Calculated properties

| Formula | Case | Functional | Remark | Core-level Mo 3d5/2 binding energy (from the Fermi level, calibrated to one measured line) [eV] | Core-level Mo 3d5/2 binding-energy shift (relative to the substrate's own line) [eV] | Initial-state part of the Mo 3d5/2 shift (relative to the substrate's own line) [eV] | Final-state (screening) part of the Mo 3d5/2 shift (relative to the substrate's own line) [eV] |
|---|---|---|---|---|---|---|---|
| clean Mo(110) surface | surface Mo atom (bonded to 10 Mo, and to 2 N of the adsorbate; level with the adsorbate-free surface's top heavy atom; one of 2 alike) beside reacted N2O (split into N2 (on Mo) and O (on Mo)), coverage 0.89 × 10¹⁴ cm⁻² | r2SCAN ΔSCF on r2SCAN+rVV10 geometries | other products may be lower | 227.86 | -0.04 | 0.15 | -0.19 |